Computed values

[G0W0@ωB97X-D3(BJ)//ωB97X-D3(BJ)] gaseous MoCl4(NEt2), name: tetrachloro(diethylamido)molybdenum (remark: not checked against measurements): IE of occupied level 25, numbered from the top with degenerate levels merged = 22.2 eV, IE of occupied level 26, numbered from the top with degenerate levels merged = 23.7 eV, IE of occupied level 27, numbered from the top with degenerate levels merged = 24.1 eV, IE of occupied level 28, numbered from the top with degenerate levels merged = 24.6 eV, IE of occupied level 29, numbered from the top with degenerate levels merged = 25.6 eV, IE of occupied level 30, numbered from the top with degenerate levels merged = 29.1 eV